First-principles data

siliceous ferrierite (SiO2) (space group Immm)
functional: HSE06 hybrid DFT
calculated band gap: 7.5 eV
experiment: SiO2 (amorphous, fused silica): band gap = 9.0 eV (298 K)

Cu2K2Br5 (space group Ima2)
functional: HSE06 hybrid DFT
calculated band gap: 0.0 eV

Ca2Rb3I2Cl5 (space group I4/mmm)
functional: HSE06 hybrid DFT
calculated band gap: 5.3 eV

VPbTeO6 (space group P-31c)
functional: HSE06 hybrid DFT
calculated band gap: 2.9 eV

Ir2SnSe5 (space group P2/m)
functional: HSE06 hybrid DFT
calculated band gap: 1.1 eV

Ag2PdLa5 (space group Pbam)
functional: r2SCAN meta-GGA
calculated band gap: 0.0 eV

C12H14CaN2O8 (space group C2/m)
functional: HSE06 hybrid DFT
calculated band gap: 4.0 eV

germanium disulfide (space group Ibam)
functional: HSE06 hybrid DFT
calculated band gap: 3.0 eV
experiment: GeS2 (amorphous): optical gap = 3.07 eV (298 K, Tauc gap)

AlAg2Y3 (space group P4/mmm)
functional: r2SCAN meta-GGA
calculated band gap: 0.0 eV

ZrMg15 (space group P-6m2)
functional: r2SCAN meta-GGA
calculated band gap: 0.0 eV

Tl6Cs11Cl29 (space group C2/m)
functional: r2SCAN+rVV10
calculated band gap: 1.8 eV

K3Ce3HfS8 (space group R-3m)
functional: HSE06 hybrid DFT
calculated band gap: 2.7 eV

C8H7N3O4 (space group P-1)
functional: HSE06 hybrid DFT
calculated band gap: 3.4 eV

Al7Pd4Ba3 (space group C2/m)
functional: r2SCAN meta-GGA
calculated band gap: 0.0 eV

Nd4Si2O7Se3 (space group I41/amd)
functional: r2SCAN meta-GGA
remark: 4f levels left out
calculated band gap: 2.8 eV

Bi2TeO6 (space group Cmce)
functional: HSE06 hybrid DFT
calculated band gap: 2.8 eV

NaPrSe2O8 (space group P-1)
functional: GW (G0W0@r2SCAN)
remark: 4f levels left out
calculated band gap: 7.1 eV

Nb5KO13 (space group Pbcm)
functional: HSE06 hybrid DFT
calculated band gap: 4.0 eV

PtAgNaF6 (space group P-31c)
functional: HSE06 hybrid DFT
calculated band gap: 3.6 eV

PtAg2Ga8 (space group C2/m)
functional: r2SCAN meta-GGA
calculated band gap: 0.0 eV

Cu4NaSb2 (space group R-3m)
functional: r2SCAN meta-GGA
calculated band gap: 0.0 eV

AmCuCl6 (space group C2/m)
functional: HSE06 hybrid DFT
calculated band gap: 1.2 eV

ZnIr2Li4Ge (space group P-4m2)
functional: HSE06 hybrid DFT
calculated band gap: 0.0 eV

PtLi8O6 (space group R-3)
functional: HSE06 hybrid DFT
calculated band gap: 4.0 eV